Calculated properties

Within DFT-r2SCAN, V$_{12}$WAl$_{3}$ [Pmmm, orthorhombic] is found to have a mean Bader atomic volume of vanadium of 12.8 Å^3, a mean Bader atomic volume of tungsten of 22.0 Å^3 and a mean Bader atomic volume of aluminum of 14.8 Å^3. Within DFT-r2SCAN, Co8Rh2Pt [C2/m] is found to have a mean Bader atomic volume of cobalt of 10.6 Å^3, a mean Bader atomic volume of rhodium of 15.0 Å^3 and a mean Bader atomic volume of platinum of 17.5 Å^3. CaPt$_{5}$P$_{2}$ [Immm, orthorhombic] was studied in DFT-r2SCAN, where its mean Bader atomic volume of calcium equals 12.8 Å^3, its mean Bader atomic volume of platinum equals 18.7 Å^3 and its mean Bader atomic volume of phosphorus equals 13.1 Å^3. Within DFT-r2SCAN, LaAuZn [Pnma, orthorhombic] is found to have a mean Bader atomic volume of lanthanum of 22.4 Å^3, a mean Bader atomic volume of gold of 28.3 Å^3 and a mean Bader atomic volume of zinc of 17.7 Å^3. Cd$_{2}$AuPuO$_{6}$ [C2/m, monoclinic] was studied in r2SCAN+U, where its mean Bader atomic volume of cadmium equals 15.9 Å^3, its mean Bader atomic volume of gold equals 19.8 Å^3, its mean Bader atomic volume of plutonium equals 15.7 Å^3 and its mean Bader atomic volume of oxygen equals 13.6 Å^3. CaIrZnAl [C2/m, monoclinic] was studied in DFT-r2SCAN, where its mean Bader atomic volume of calcium equals 14.3 Å^3, its mean Bader atomic volume of iridium equals 33.1 Å^3, its mean Bader atomic volume of zinc equals 18.9 Å^3 and its mean Bader atomic volume of aluminum equals 12.2 Å^3. Sr$_{3}$Pt$_{4}$Ga$_{2}$ [C2/m, monoclinic] was studied in DFT-r2SCAN, where its mean Bader atomic volume of strontium equals 18.2 Å^3, its mean Bader atomic volume of platinum equals 29.1 Å^3 and its mean Bader atomic volume of gallium equals 16.3 Å^3. Sc$_{3}$AsSe$_{2}$ [Immm, orthorhombic] was studied in DFT-r2SCAN, where its mean Bader atomic volume of scandium equals 11.4 Å^3, its mean Bader atomic volume of arsenic equals 30.0 Å^3 and its mean Bader atomic volume of selenium equals 29.3 Å^3.